Computed values

## FeRhGe [P4/nmm, tetragonal]
DFT (r2SCAN) results
volume: 13.6 Å3/atom

## CaZnIn4 [Cmcm, orthorhombic]
DFT (r2SCAN) results
volume: 24.5 Å3/atom

## TiNi2Pd [P4/mmm, tetragonal]
DFT (r2SCAN) results
volume: 12.6 Å3/atom

## Ce7IrBr12 [R-3, rhombohedral]
r2SCAN+U results
volume: 37.3 Å3/atom

## Ba2ZnF6 [Cmce, orthorhombic]
DFT (r2SCAN) results
volume: 15.1 Å3/atom

## Y3Pd3Ga8 [C2/m, monoclinic]
DFT (r2SCAN) results
volume: 18.1 Å3/atom

## B2SeS2 [I41md]
DFT (r2SCAN) results
volume: 15.9 Å3/atom

## CoRu4Ir4 [I4/mmm, tetragonal]
DFT (r2SCAN) results
volume: 13.6 Å3/atom

## KTlIn2Te4 [I422, tetragonal]
r2SCAN+rVV10 results
volume: 33.1 Å3/atom

## RbLiUS3 [Cmcm, orthorhombic]
r2SCAN+rVV10 results
volume: 25.3 Å3/atom

## Ba2EuAlO5 [P21, monoclinic]
DFT (r2SCAN) results
volume: 16.3 Å3/atom

## Ni2Pt3O8 [C2/m, monoclinic]
r2SCAN+U results
volume: 11.3 Å3/atom

## LaMg2AgAu4 [R-3m, rhombohedral]
DFT (r2SCAN) results
volume: 20.8 Å3/atom

## Cu2VBr6 [C2/c]
r2SCAN+U+rVV10 results
volume: 26.2 Å3/atom

## ScNi3CuB [P6/mmm, hexagonal]
DFT (r2SCAN) results
volume: 11.7 Å3/atom

## SrCaMn2O6 [I-42m, tetragonal]
r2SCAN+U results
volume: 10.7 Å3/atom

## Rh3B [Imm2, orthorhombic]
DFT (r2SCAN) results
volume: 12.2 Å3/atom

## CaLa2Cu4Si4 [Immm]
DFT (r2SCAN) results
volume: 19.0 Å3/atom

## FrZn2HP2O8 [Cmce]
DFT (r2SCAN) results
volume: 14.9 Å3/atom

## FeAuBr5 [C2/c]
r2SCAN+U+rVV10 results
volume: 31.0 Å3/atom

## WFeIr2 [I4/mmm, tetragonal]
DFT (r2SCAN) results
volume: 14.1 Å3/atom

## LiIBr5 [P-1, triclinic]
r2SCAN+rVV10 results
volume: 32.4 Å3/atom

## Y2Rh3Ge [R-3m]
DFT (r2SCAN) results
volume: 17.6 Å3/atom

## LiNi2TeO6 [R3]
r2SCAN+U results
volume: 10.2 Å3/atom